Calculated properties

trigonal Nb₄S₅Se₃ in P3m1
functional: r²SCAN+D3(BJ)
average volume per atom: 20.5 Å³/atom

Ti2TaWCo8 in R3m, +1% biaxial strain in the (0001) plane
functional: SevenNet-0 (machine-learned potential)
average volume per atom: 12.5 Å³/atom

tetragonal GeSi₅ in I4̄m2, (001)-plane biaxial strain: -2.25%
functional: DFT-r2SCAN
energy relative to the unstrained structure: 12.18 meV/atom
mean in-plane normal stress in the tension-positive convention: -4.338 GPa

tetragonal Na₄IrO₄ in I4/m
functional: DFT (LDA)
largest local magnetic moment (spin contribution): 1.578 Bohr magnetons

B2 TiPd in Pm-3m
functional: DFT-PBEsol
enthalpy of formation: -0.47 eV/atom

orthorhombic CoNi₃B₂ in Fmm2, under biaxial strain of +1.5% in the (001) plane, other dimensions fixed
functional: DFT (LDA)
N(E) within ~0.2 eV of EF: 0.766 states/eV per atom
spin polarization P close to the Fermi level: -15.19 %
largest local magnetic moment (spin contribution): 0.587 Bohr magnetons

cubic MoWCo₄ in F4̄3m
functional: EAM (force field)
compression modulus: 196 GPa

Cd2SSe in P3m1
functional: DFT-PBEsol
average volume per atom: 26.5 Å³/atom